DFT results

LDA predicts that CaHgBr2 (R-3m) (remark: doubtful: it relaxed to a cell whose proportions differ from the given one's by over 8%) has a volume per atom of 36 Å³/atom.
optB88-vdW predicts that the (11-20) surface plane of BiTlLiCs (No. 160) (d_slab = 7.3 Å) has an electron affinity χ of 2.8 eV.
BEEF-vdW gives neutral V_O (site 2 of 2) in ZnPdLa2As2O2 (No. 115) (periodic cell with 32 atoms) a DOS near EF (about ±0.4 eV) of 0.394 states/eV per atom.
r2SCAN+SOC gives the (100) surface plane of RuSrPF (No. 129) (d_slab = 14.0 Å) a DOS near EF (about ±0.2 eV) of 0.246 states/eV per atom.
PET-OMat-S (machine-learned potential) gives Cd3ZnTeSe3 (Cm) a bulk modulus of 44 GPa.
PET-OMat-S (machine-learned potential) gives V3Si5Ge (C2) a Voigt–Reuss–Hill shear modulus of 127.7 GPa, an isotropic Young's modulus in the Voigt–Reuss–Hill (VRH) scheme of 305.6 GPa, a maximum phonon frequency at Γ (simulation cell) of 421.6 cm^-1, a mixing energy relative to VSi2 and VGe2 in the P6422 structure of 17.52 meV per atom, an isotropic Poisson ratio (VRH) of 0.196 and an isotropic aggregate VP of 8.105 km/s.
MACE-MPA-0+D3(BJ) (machine-learned potential) gives neutral V_Cl (1-fold site) in ICl (No. 8) (iodine-rich, 32 atoms/cell) a formation energy of 0.0 eV.
PBEsol predicts that Ce2SeF4 (R-3m) has a highest spin magnetic moment among all atomic sites of 0.909 μB.
HISS gives the (110) surface plane of AlAg4La5 (No. 123) (d_slab = 10.6 Å) a theoretical band gap Eg of 0.0 eV.
HSE06 gives the (10-11) surface of D019 WIr3 (P63/mmc) (9.7 Å film) (remark: doubtful: it includes the strain energy of another functional's geometry) a surface energy σ of 3.7 J/m^2.
PBEsol predicts that SnTiZr (No. 139) has a volume per atom of 20 Å³/atom.
PBEsol predicts that the (100) surface plane of Ba2SbSnP (No. 11) (d_slab = 22.1 Å) (remark: doubtful: the gap is so narrow that the bands may be crossed or inverted) has a theoretical minimum direct energy gap of 0.117 eV.
r2SCAN+rVV10 gives Fe_Mg in bridgmanite (MgSiO3) (No. 62) (sublattice concentration 1/8) a ΔE_sub of 4.0 eV.
r2SCAN+D3(BJ) gives neutral V_As in As2Te5 (No. 12) (periodic cell with 35 atoms) an average outward relaxation of the first-neighbor shell around the defect of -0.005 angstrom and a greatest distance moved by any host atom of 0.469 angstrom.
SevenNet-l3i5 (machine-learned potential) gives the (110) surface plane of MoV3 (No. 63) (d_slab = 14.6 Å) a surface energy σ of 3.0 J/m^2.
MACE-MPA-0+D3(BJ) (machine-learned potential) gives ScAgTe2O8 (Cmmm) a volume per atom of 13 Å³/atom.